The (100) surface of CuClI (space group P-1) (12.0 Å film) was studied in DFT-LDA (remark: doubtful: it includes the strain energy of another functional's geometry), where its surface energy γ equals 0.31 J/m^2. Within HSE12, LiLuC2O6 (space group R-3) is found to have a theoretical width of the largest electronic gap close to EF of 7.162 eV and a theoretical energy gap between occupied and unoccupied states of 7.162 eV. A two-dimensional structure of Mo₃WTaS₁₀ (space group #8) (2 monolayers) was studied in HSE06+D3(BJ), where its electronic density of states near the Fermi level (within about 0.2 eV) equals 0.171 states/eV per atom. An Ag substitutional on Cd (Ag_Cd) (next to 4 S) in ordered Mg₀.₄Cd₀.₆S₀.₈Te₀.₂ (space group #119) (1 in every 15 substituted) was studied in DD-r2SCANH (remark: doubtful: the k-mesh, or the interpolation on it, may be too coarse), where its theoretical width of the largest electronic gap close to EF equals 1.681 eV and its total spin magnetic moment of the cell equals 1 μ_B.